Within ωB97M-V/SMD//B3LYP-D4 with no outer waters, aqueous [La(HO2)2(OH)(H2O)3] (roughly dodecahedral, singlet, ligand bound by 2 O and 2 OH, protonated at coordinated O ×2; ligand, in any protonation state: peroxide) is found to have a lowest Wiberg bond index from lanthanum to the ligand's O of 0.44, a largest La–O(ligand) Wiberg bond index of 0.45, a Wiberg bond order from La to the ligand's OH of 0.21, a WBO(La–OH) of 0.40, a lowest La–O(H2O) WBI of 0.11 and a max. WBI(La–OH2) of 0.25.